According to HSE06, CsRbH2S2 (Pm) (+0.75% biaxial strain in the (100) plane) has a lowest zone-center optical phonon frequency (negative if imaginary) of 32.28 cm^-1.

At the r2SCAN level, Cd2MgTe3 (Cmc2_1, no. 36) (-2.25% uniaxial strain along [001], other dimensions held) shows a lowest zone-center optical phonon frequency (negative if imaginary) of 28.83 cm^-1, a one-third of the trace of the high-frequency dielectric tensor of 6.338 and a mean long-wavelength refractive index of 2.518.

According to PBEsol, Al2ScN3 (P3m1, no. 156) (at 4 GPa) has a lowest zone-center optical phonon frequency (negative if imaginary) of 112.5 cm^-1, an average lattice thermal conductivity at 300 K of 90.10 W/(m·K), a κL perpendicular to c at 300 K of 112.5 W/(m·K), a κph ∥ c at 300 K of 45.34 W/(m·K) and a mean κ_lat of the monoisotopic crystal at T = 300 K of 90.18 W/(m·K).

At the PBEsol level, YNi2Ga2C (P4/mmm) shows a lowest zone-center optical phonon frequency (negative if imaginary) of 29.68 cm^-1.

According to PBEsol, AlCo3Mn2 (Cmmm, no. 65) has a lowest zone-center optical phonon frequency (negative if imaginary) of 146.9 cm^-1.

At the r2SCAN level, RuPd3Si8 (Pm-3m, no. 221) shows a lowest zone-center optical phonon frequency (negative if imaginary) of 100.8 cm^-1.

According to PBEsol, Li3Tl2Br5 (C2/m) (-0.5% biaxial strain in the (001) plane) has a lowest zone-center optical phonon frequency (negative if imaginary) of 30.31 cm^-1, a one-third of the trace of the high-frequency dielectric tensor of 4.177 and a mean long-wavelength refractive index of 2.044.

At the r2SCAN level, Sr2Ca2SbBiO (I4mm, no. 107) (-2% uniaxial strain along [001]) shows a lowest zone-center optical phonon frequency (negative if imaginary) of 66.22 cm^-1.

At the r2SCAN level, rhombohedral germanium telluride shows a lowest zone-center optical phonon frequency (negative if imaginary) of 104.7 cm^-1, an average lattice thermal conductivity at 300 K of 3.347 W/(m·K), a κL perpendicular to c at 300 K of 4.075 W/(m·K), a κph ∥ c at 300 K of 1.891 W/(m·K) and a mean κ_lat of the monoisotopic crystal at T = 300 K of 3.441 W/(m·K). In experiments on it, the thermal conductivity is 8 W/(m K) (rhombohedral, 300 K, total, p-type with high carrier concentration) and the thermal conductivity is 7 W/(m K) (300 K).

At the r2SCAN level, Zn2AcPN4 (I-42m, no. 121) (+0.75% biaxial strain in the (100) plane) shows a lowest zone-center optical phonon frequency (negative if imaginary) of 144.0 cm^-1, a one-third of the trace of the high-frequency dielectric tensor of 6.121 and a mean long-wavelength refractive index of 2.474.

At the PBEsol level, OsGa2 (I4/mmm) shows a lowest zone-center optical phonon frequency (negative if imaginary) of 158.0 cm^-1.

According to r2SCAN, L12 GaFe3 (Pm-3m, no. 221) (-2% biaxial strain in the (001) plane) has a lowest zone-center optical phonon frequency (negative if imaginary) of 195.1 cm^-1.

At the PET-OMat-S (machine-learned potential) level, Hf3Si2 (P4/mbm) (-0.5% biaxial strain in the (001) plane) shows a lowest zone-center optical phonon frequency (negative if imaginary) of 98.29 cm^-1.

At the HSE06 level, dimanganese phosphide (Mn2P) (I4/mcm, no. 140) (+2.4% shear strain between [001] and [110]) shows a lowest zone-center optical phonon frequency (negative if imaginary) of 219.2 cm^-1.

At the LDA level, fluorite-type cobalt disilicide (Fm-3m, no. 225) (+4.5% shear strain between [110] and [001]) shows a lowest zone-center optical phonon frequency (negative if imaginary) of 333.9 cm^-1.

At the PBEsol level, PbIn2I6 (R3, no. 146) shows a lowest zone-center optical phonon frequency (negative if imaginary) of 31.49 cm^-1.